Computed values

At the r2SCAN level, SnTiO4 (space group Cm) shows a mean vibrational wavenumber of the Ti sublattice of 294 cm⁻¹, a mean vibrational wavenumber of the Sn sublattice of 208 cm⁻¹ and a mean vibrational wavenumber of the O sublattice of 454 cm⁻¹.